Compound; System; Method; Remark; Result
molybdenum (100) surface, bare before adsorption, with 7.6 × 10¹⁴ H atoms/cm² adsorbed; in-plane supercell area: 0.79 nm2; r2SCAN+rVV10; r2SCAN+rVV10's magnetism here may be an artefact; "mean Bader charge (added H bonded to 2 Mo) -0.47 e; mean H-Mo bond length (added H bonded to 2 Mo) 1.892 Å"
HBr-adsorbed anatase TiO₂(001) (10.9 HBr/nm², initially bare); in-plane supercell area: 1.28 nm2; r2SCAN+rVV10; "a lower structure may exist; a rebuilt layer, which a real surface needn't reach; the starting surface has a lower form"; "mean Bader charge (added H bonded to 1 O) 0.63 e; mean H-O bond length (added H bonded to 1 O) 0.991 Å"
a rearranged form of bare C54-TiSi2(001), after adsorbing 0.6 I per nm²; 1.57 nm² cell; r2SCAN+rVV10; -; "mean Bader charge (added I bonded to 2 Ti) -0.57 e; mean I-Ti bond length (added I bonded to 2 Ti) 2.900 Å"
initially bare Rh(111), after adsorbing 1.3 Cl per nm²; 0.75 nm² cell; r2SCAN+rVV10; "its electronic state is in doubt; r2SCAN+rVV10's magnetism here may be an artefact"; "mean Bader charge (added Cl bonded to 3 Rh, in an fcc hollow) -0.41 e; mean Cl-Rh bond length (added Cl bonded to 3 Rh, in an fcc hollow) 2.427 Å"